DFT results

cubic FeRu (space group Pm-3m, no. 221); PET-OMat-S (machine-learned potential); θD^el: 426.0 K
ZrTaC2 (space group P4/mmm); r2SCAN meta-GGA; θD^el: 642.6 K
trigonal GaB2PAs2 (space group P3m1, no. 156); DFT (PBEsol); θD^el: 483.5 K
rhombohedral In2CN (space group R-3m, no. 166); DFT-LDA; θD^el: 443.9 K
trigonal CaGe2 (calcium digermanide) (space group P-3m1, no. 164); PET-OMat-S (machine-learned potential); θD^el: 311.4 K
monoclinic HfWZr2S8 (space group C2/m, no. 12); GFN1-xTB (tight binding); θD^el: 187.0 K
tetragonal TiCuAl (space group I4mm, no. 107); DFT (PBEsol); θD^el: 485.5 K
orthorhombic RuAsSb (space group Pmn2_1, no. 31); r2SCAN meta-GGA; θD^el: 419.6 K
hexagonal Li2S (lithium sulphide) (space group P6_3/mmc, no. 194); WC; θD^el: 500.0 K
tetragonal GaBAs2 (space group P-4m2, no. 115); DFT (PBE); θD^el: 438.4 K
CdZnTe2 (space group P3m1); DFT (PBEsol); θD^el: 184.6 K
monoclinic Al4NPAs2 (space group Cm, no. 8); MACE-MPA-0 (machine-learned potential); θD^el: 383.4 K
tetragonal HfZrSi2S8 (space group I-4m2, no. 119); DFT (PBEsol); θD^el: 405.7 K
orthorhombic Mg3SSe2 (space group Imm2, no. 44); DFT (PBE); θD^el: 280.8 K
trigonal MgHgZn2S4 (space group P3m1, no. 156); DFT (PBE); θD^el: 265.9 K
hexagonal PdCd (space group P-6m2, no. 187); revPBE; θD^el: 197.4 K